Simulation summary

When Al2O3 (R-3c, no. 167) (corundum phase, (11-20) biaxial tension, equal in-plane strains, relaxed along the plane normal) is calculated with DFT (r2SCAN) (remark: not checked against measurements; approximate; only a few wavevectors were tested), the ideal strength (true stress, limited by elastic instability) is 30.2 GPa and the in-plane equibiaxial strain ΔL/L_0 at which the lattice first becomes unstable is 8.1 %.
We ran DFT (r2SCAN) on W (Im-3m, no. 229) (biaxial tension, ε_xx = ε_yy, σ_zz = 0, z ⊥ (111)) (remark: not checked against measurements; approximate; only a few wavevectors were tested) and found that its σ_true at first loss of stability (by phonon softening) is 46.3 GPa and its in-plane equibiaxial strain ΔL/L_0 at which the lattice first becomes unstable is 11.9 %.
We ran DFT (r2SCAN) on NTi (Fm-3m, no. 225) (tensile loading in the [111] direction, uniaxial stress state) (remark: not checked against measurements; approximate; only a few wavevectors were tested) and found that its σ_true at first loss of stability (by phonon softening) is 60.9 GPa and its tensile engineering strain at first instability is 15.0 %.
We ran DFT (r2SCAN) on Al (Fm-3m) (in shear on (111) along [-1-12], other stresses relaxed) (remark: not checked against measurements; approximate; only a few wavevectors were tested) and found that its σ_true at first loss of stability (by phonon softening) is 6.39 GPa and its shear strain (engineering) at the first loss of stability is 16.9 %.
We ran DFT (r2SCAN) on WSi2 (I4/mmm) (C11b structure, in shear on (001) along [100], other stresses relaxed) (remark: not checked against measurements; approximate; only a few wavevectors were tested) and found that its σ_true at first loss of stability (by phonon softening) is 38.9 GPa and its shear strain (engineering) at the first loss of stability is 21.7 %.
When Cu (Fm-3m) (under a constant hydrostatic pressure of 8 GPa, in tension along [100], other stresses relaxed, stress and strain counted from the hydrostatic state) is calculated with DFT (r2SCAN) (remark: not checked against measurements; approximate; only a few wavevectors were tested), the ideal strength (true stress, limited by elastic instability) is 11.0 GPa and the tensile engineering strain at first instability is 8.9 %.
We ran DFT (r2SCAN) on C (Fd-3m, no. 227) (tensile loading in the [110] direction, uniaxial stress state) (remark: not checked against measurements; approximate; only a few wavevectors were tested) and found that its ideal strength (true stress, limited by elastic instability) is 117.4 GPa and its tensile engineering strain at first instability is 19.6 %.
We ran DFT (r2SCAN) on Ga2O3 (C2/m, no. 12) (isostructural with β-Ga2O3, b < c < a setting, β = 104°, uniaxial deformation normal to (100) without Poisson relaxation) (remark: not checked against measurements; approximate; only a few wavevectors were tested) and found that its ideal strength (true stress, limited by elastic instability) is 14.2 GPa and its tensile engineering strain at first instability is 8.5 %.
We ran DFT (r2SCAN) on MoSi2 (I4/mmm, no. 139) (C11b structure, uniaxial compression along [001], all other stress components relaxed) (remark: not checked against measurements; approximate; only a few wavevectors were tested) and found that its σ_true at first loss of stability (by phonon softening) is 136.1 GPa and its nominal compressive strain at the onset of instability is 16.6 %.
When Rh (Fm-3m, no. 225) (compressed along the [100] axis, cell otherwise free to relax) is calculated with DFT (r2SCAN) (remark: not checked against measurements; approximate; only a few wavevectors were tested), the σ_true at first loss of stability (by phonon softening) is 30.2 GPa and the nominal compressive strain at the onset of instability is 10.6 %.
We ran DFT (r2SCAN) on Ru (P63/mmc) (in uniaxial strain normal to (11-20), lateral lattice held) (remark: not checked against measurements; approximate; only a few wavevectors were tested) and found that its σ_true at first loss of stability (by phonon softening) is 40.7 GPa and its tensile engineering strain at first instability is 11.9 %.